DFT results

Sn_Zn with added H near the a-Al2O3/a-InGaZn4O7 interface, 6.8 Å into the a-InGaZn4O7 from interface 1 | TASK (remark: one site in one model; shallow levels aren't counted) | stable charge with the Fermi level at the VBM of amorphous InGaZn4O7 3 e | stable charge with the Fermi level at the CBM of amorphous InGaZn4O7 1 e
Ga_Hf near the a-HfO2/a-InGaZn4O7 interface, a-HfO2 side, 0.7 Å from interface 1, site with 5 O nearest neighbors | DFT-r2SCAN (remark: one site in one model; shallow levels aren't counted) | stable charge with the Fermi level at the VBM of amorphous InGaZn4O7 1 e | stable charge with the Fermi level at the CBM of amorphous InGaZn4O7 -1 e